DFT results

ωB97X-D3(BJ) run on reactant complex of the gas-phase ligand exchange Rh(EtCp)(chd) + AlH3 → RhH(chd) + AlH2(EtCp), singlet; chd: 1,3-cyclohexadiene finished: separation of the aluminum and carbon atoms between which the reaction forms a bond = 2.84 Å, Mayer bond order of the Al–C bond formed in the reaction = 0.18
ωB97X-D3(BJ) run on gaseous AlMe2(hmds)⁻, doublet, anion of: (bis(trimethylsilyl)amido)dimethylaluminium (remark: the ion is at best metastable) finished: Al–C interatomic distance (central atom to ligand) = 2.010 Å, Al–N interatomic distance = 1.917 Å, C–Al–C interatomic angle = 113 °, C-Al-N bond angle (min.) = 109 °, maximum bond angle θ(C-Al-N) = 112 °
ωB97X-D3(BJ) run on product complex of the gas-phase ligand exchange Ir(CH2CHCHCH2)Cp + Al(CH3)3 → Ir(CH2CHCHCH2)(CH3) + Al(CH3)2Cp, spin multiplicity 1 finished: separation of the aluminum and carbon atoms between which the reaction forms a bond = 2.19 Å, Mayer bond order of the Al–C bond formed in the reaction = 0.72
ωB97X-D3(BJ) run on transition state of the gas-phase ligand exchange MoCp2Cl2 + AlCl3 → MoCpCl3 + AlCpCl2, step 2 of 2 on the singlet surface (remark: spin-contaminated) finished: separation of the aluminum and carbon atoms between which the reaction forms a bond = 1.98 Å, Mayer bond order of the Al–C bond formed in the reaction = 1.12
ωB97X-D3(BJ) run on reactant complex of the gas-phase ligand exchange Pt(CH3)2(cod) + Al(N(CH3)2)3 → Pt(N(CH3)2)(CH3)(cod) + Al(N(CH3)2)2(CH3), singlet; cod: 1,5-cyclooctadiene finished: separation of the aluminum and carbon atoms between which the reaction forms a bond = 3.56 Å, Mayer bond order of the Al–C bond formed in the reaction = 0.04
ωB97X-D3(BJ) run on reactant-side complex (gas-phase ligand exchange, SiHCl(CH3)2 + AlH3 → SiH2ClCH3 + AlH2(CH3)), spin multiplicity 1 finished: separation of the aluminum and carbon atoms between which the reaction forms a bond = 3.67 Å, Mayer bond order of the Al–C bond formed in the reaction = 0.00
ωB97X-D3(BJ) run on reactant complex of the gas-phase ligand exchange PtH2(CH3)Cp + AlH3 → PtH3Cp + AlH2(CH3), spin multiplicity 1 finished: separation of the aluminum and carbon atoms between which the reaction forms a bond = 3.11 Å, Mayer bond order of the Al–C bond formed in the reaction = 0.04
ωB97X-D3(BJ) run on gas-phase protolysis transition state [Al(CH3)2Cl···HN(CH3)2]‡ leading to Al(N(CH3)2)(CH3)Cl + CH4, singlet pathway finished: r(Al–C) for the bond being broken = 2.16 Å, order of the breaking aluminum-carbon bond from Mayer analysis = 0.60, r(H–N) for the bond being broken = 1.38 Å, order of the breaking hydrogen-nitrogen bond from Mayer analysis = 0.32, length of the forming Al–N bond = 1.89 Å, forming-bond Al-N Mayer BO = 0.70